First-principles data

r²SCAN run on Cs2Zn3S4 (space group Ibam), neutral vacancy on the zinc sublattice (V(Zn)), Zn-rich regime finished: defect formation energy = 3.54 eV
r²SCAN run on Er2GeS (space group R-3m), neutral vacancy on the sulfur sublattice (V(S)), S-rich regime finished: defect formation energy = 5.25 eV
r2SCAN+rVV10 run on Bi3SbTe6 (space group R3m), neutral Bi vacancy, Bi-rich finished: defect formation energy = 1.83 eV
r²SCAN run on ZnInAsSe (space group I212121), neutral vacancy on the selenium sublattice (V(Se)), Se-rich regime finished: defect formation energy = 2.92 eV
r2SCAN+rVV10 run on Cu3SbTe4 (space group I-42m), neutral vacancy on the tellurium sublattice (V(Te)), Te-rich regime finished: defect formation energy = 1.33 eV
r²SCAN run on BaCu2SnSe4 (space group Ama2), neutral Se vacancy, Se-rich finished: defect formation energy = 1.55 eV
r²SCAN run on RhPd2 (space group I4/mmm), neutral Pd vacancy, Pd-rich finished: defect formation energy = 1.62 eV
r²SCAN run on Zn3Al2S6 (space group R3), neutral vacancy on the sulfur sublattice (V(S)), S-rich regime finished: defect formation energy = 2.84 eV
r2SCAN+rVV10 run on Bi2Sn2Te5 (space group P-3m1), neutral vacancy on the tellurium sublattice (V(Te)), Te-rich regime finished: defect formation energy = 1.81 eV
r²SCAN run on Sr2RuTaO6 (space group C2/m), neutral vacancy on the oxygen sublattice (V(O)), O-rich regime finished: defect formation energy = 4.97 eV
r²SCAN run on Mg2GeO4 (space group Fd-3m), neutral vacancy on the magnesium sublattice (V(Mg)), Mg-rich regime finished: defect formation energy = 9.54 eV
r²SCAN run on pyrochlore Nd2Zr2O7, neutral vacancy on the oxygen sublattice (V(O)), O-rich regime finished: defect formation energy = 6.15 eV
r²SCAN run on Nowotny–Juza LiZnP, neutral vacancy on the zinc sublattice (V(Zn)), Zn-rich regime finished: defect formation energy = 2.15 eV
r²SCAN run on NaGeN (space group P63mc), neutral vacancy on the nitrogen sublattice (V(N)), N-rich regime finished: defect formation energy = 2.83 eV
r²SCAN run on NaTaN2 (space group P2/c), neutral vacancy on the nitrogen sublattice (V(N)), N-rich regime finished: defect formation energy = 3.27 eV
r²SCAN run on CuPdSe4 (space group P2/c), neutral vacancy on the selenium sublattice (V(Se)), Se-rich regime finished: defect formation energy = 1.17 eV
r²SCAN run on InSe (space group I4/mmm), neutral In vacancy, In-rich finished: defect formation energy = 1.98 eV
r2SCAN+rVV10 run on GaGeSe (space group R-3m), neutral Se vacancy, Se-rich finished: defect formation energy = 3.46 eV
r²SCAN run on AcGaN (space group R-3m), neutral vacancy on the nitrogen sublattice (V(N)), N-rich regime finished: defect formation energy = 2.47 eV
r2SCAN+U run on Ni2FeSbO6 (space group R3), neutral vacancy on the oxygen sublattice (V(O)), O-rich regime finished: defect formation energy = 3.78 eV
r2SCAN+U run on double perovskite LiLa2RuO6, neutral vacancy on the oxygen sublattice (V(O)), O-rich regime finished: defect formation energy = 3.69 eV
r²SCAN run on Ca2BiScO6 (space group P21/c), neutral vacancy on the bismuth sublattice (V(Bi)), Bi-rich regime finished: defect formation energy = 8.87 eV
r²SCAN run on orthorhombic PdS2, neutral vacancy on the sulfur sublattice (V(S)), S-rich regime finished: defect formation energy = 2.15 eV
r²SCAN run on RbCuO (space group I4/mmm), neutral O vacancy, O-rich finished: defect formation energy = 4.29 eV